First-principles data

Calculations on vacancy-ordered double perovskite K2PdCl6 (Fm-3m) with r²SCAN+rVV10 yield a calculated Kane parameter Ep for the transition across the lowest direct bandgap of 0.00 eV and a calculated blueshift of the optical absorption onset from the electronic band gap of 0.63 eV.

Calculations on Li4MoO5 (Cc) (gap: HSE06, wavelength: 1550, thickness: 500) with r²SCAN+rVV10 yield a calculated Kane parameter Ep for the transition across the lowest direct bandgap of 0.01 eV.

Calculations on KCuCO3 (P21/m) with r²SCAN+rVV10 yield a calculated Kane parameter Ep for the transition across the lowest direct bandgap of 0.00 eV.

Calculations on ordered TiNI0.5Br0.5 (Cmcm) with r²SCAN+D4 yield a calculated Kane parameter Ep for the transition across the lowest direct bandgap of 0.23 eV.

Calculations on CaGa2P2 (P63/mmc) with DFT (r2SCAN) yield a calculated Kane parameter Ep for the transition across the lowest direct bandgap of 3.22 eV.

Calculations on GeAsTe3 (R-3) with r²SCAN+rVV10 yield a calculated Kane parameter Ep for the transition across the lowest direct bandgap of 0.98 eV and a calculated blueshift of the optical absorption onset from the electronic band gap of 0.39 eV.

With DFT (r2SCAN), we obtain for Ba2TiSnO6 (Fm-3m) a calculated Kane parameter Ep for the transition across the lowest direct bandgap of 0.00 eV.

With DFT (r2SCAN), we obtain for BeSn4O2(BO3)2 (P-4) a calculated Kane parameter Ep for the transition across the lowest direct bandgap of 2.79 eV.

Calculations on KGaS2 (I-42d) (gap: HSE06, wavelength: 1064, thickness: 500) with DFT-PBE yield a calculated Kane parameter Ep for the transition across the lowest direct bandgap of 1.93 eV.

Calculations on Ba2Zn2As2O (C2/m) with DFT (r2SCAN) yield a calculated Kane parameter Ep for the transition across the lowest direct bandgap of 0.00 eV and a calculated blueshift of the optical absorption onset from the electronic band gap of 0.51 eV.

With DFT (r2SCAN), we obtain for BaS2 (I4/mcm) (gap: HSE06, wavelength: 589, thickness: 500) a calculated Kane parameter Ep for the transition across the lowest direct bandgap of 0.00 eV.

Calculations on Janus SnSeS (P3m1) with r²SCAN+rVV10 yield a calculated Kane parameter Ep for the transition across the lowest direct bandgap of 0.33 eV and a calculated blueshift of the optical absorption onset from the electronic band gap of 0.56 eV.

Calculations on MoSi2P4 (P63/mmc) with r²SCAN+rVV10 yield a calculated Kane parameter Ep for the transition across the lowest direct bandgap of 1.95 eV.

With r²SCAN+D4, we obtain for (POBr3)(Br2)3 (P63) a calculated Kane parameter Ep for the transition across the lowest direct bandgap of 0.00 eV.

Calculations on K2SiAs2 (Ibam) with r²SCAN+rVV10 yield a calculated Kane parameter Ep for the transition across the lowest direct bandgap of 0.37 eV and a calculated blueshift of the optical absorption onset from the electronic band gap of 0.46 eV.

With r²SCAN+rVV10, we obtain for AsTeI (P-3m1) a calculated Kane parameter Ep for the transition across the lowest direct bandgap of 0.52 eV.

Calculations on ordered CsZnAs0.5P0.5 (P-6m2) with r²SCAN+rVV10 yield a calculated Kane parameter Ep for the transition across the lowest direct bandgap of 2.36 eV.

Calculations on SrGe2O (P63mc) with DFT (r2SCAN) yield a calculated Kane parameter Ep for the transition across the lowest direct bandgap of 0.00 eV and a calculated blueshift of the optical absorption onset from the electronic band gap of 0.10 eV.

With r²SCAN+rVV10, we obtain for Mg2ZnBN3 (P63/mmc) a calculated Kane parameter Ep for the transition across the lowest direct bandgap of 2.34 eV.

With DFT (r2SCAN), we obtain for LuBO3 (C2/m) (gap: HSE06, wavelength: 400, thickness: 500) a calculated Kane parameter Ep for the transition across the lowest direct bandgap of 0.00 eV.

With DFT (r2SCAN), we obtain for K3Cu3As2 (R-3m) a calculated Kane parameter Ep for the transition across the lowest direct bandgap of 2.40 eV.

Calculations on Ba2CdH6 (Fm-3m) (gap: own, wavelength: 589, thickness: 500) with DFT (r2SCAN) yield a calculated Kane parameter Ep for the transition across the lowest direct bandgap of 2.00 eV.

With DFT (r2SCAN), we obtain for CsCaTaO4 (R-3) (gap: HSE06, wavelength: 589, thickness: 500) a calculated Kane parameter Ep for the transition across the lowest direct bandgap of 0.00 eV.

Calculations on K3BN2 (P42/mnm) with r²SCAN+rVV10 yield a calculated Kane parameter Ep for the transition across the lowest direct bandgap of 0.00 eV.